First-principles data

[DFT-PBEsol] antifluorite dilithium selenide, +1.5% biaxial strain in the (001) plane, other dimensions held: mean nearest-neighbor separation = 2.601 Å, minimum first-shell distance around Se = 2.601 Å, longest Se bond length in the first coordination shell = 2.601 Å
[DFT-PBEsol] GaBAsSb (space group R3m), +2.4% biaxial strain in the (0001) plane, other dimensions held: mean nearest-neighbor separation = 2.248 Å, minimum first-shell distance around Sb = 2.381 Å, longest Sb bond length in the first coordination shell = 2.654 Å
[DFT-PBEsol] hexagonal yttrium diboride (space group P6/mmm, #191), on the lattice of ScB2: mean nearest-neighbor separation = 2.040 Å, mean bond length between the Y site and its 12 nearest neighbours = 2.508 Å
[DFT-PBEsol] zinc-blende beryllium telluride, +1.6% biaxial strain in the (001) plane, other dimensions held: mean nearest-neighbor separation = 2.454 Å, minimum first-shell distance around Te = 2.454 Å, longest Te bond length in the first coordination shell = 2.454 Å
[DFT-PBEsol] MgZnO2 (space group R-3m), +1.5% biaxial strain in the (11-20) plane, other dimensions held: mean nearest-neighbor separation = 2.128 Å, minimum first-shell distance around Zn = 2.155 Å, longest Zn bond length in the first coordination shell = 2.175 Å
[DFT-PBEsol] tetragonal YAlGe (space group I4_1md, #109), on the lattice of LaAlGe: mean nearest-neighbor separation = 2.725 Å, mean bond length between the Y site and its 12 nearest neighbours = 3.279 Å
[DFT-PBEsol] orthorhombic NbMoN2 (space group Pmm2, #25), on the lattice of WMoN2: mean nearest-neighbor separation = 2.172 Å, mean bond length between the Nb site and its 6 nearest neighbours = 2.180 Å
[DFT-PBEsol] tetragonal sodium zinc antimonide (space group P4/nmm, #129), +2% biaxial strain in the (001) plane, other dimensions held: mean nearest-neighbor separation = 2.930 Å, minimum first-shell distance around Zn = 2.767 Å, longest Zn bond length in the first coordination shell = 2.767 Å
[DFT-PBEsol] AuIn2 (space group Fm-3m), -3% biaxial strain in the (001) plane, other dimensions held: mean nearest-neighbor separation = 2.773 Å, minimum first-shell distance around Au = 2.773 Å, longest Au bond length in the first coordination shell = 2.773 Å
[DFT-PBEsol] tetragonal RuCuTi2 (space group P4/mmm, #123), on the lattice of RuCuAl2: mean nearest-neighbor separation = 2.569 Å, mean bond length between the Ti site and its 14 nearest neighbours = 2.743 Å
[DFT-PBEsol] zinc-blende cadmium(II) telluride, +2% biaxial strain in the (001) plane, other dimensions held: mean nearest-neighbor separation = 2.849 Å, minimum first-shell distance around Te = 2.849 Å, longest Te bond length in the first coordination shell = 2.849 Å
[DFT-PBEsol] hexagonal TiNbN2 (space group P-6m2, #187), on the lattice of TiMoN2: mean nearest-neighbor separation = 2.134 Å, mean bond length between the Nb site and its 6 nearest neighbours = 2.166 Å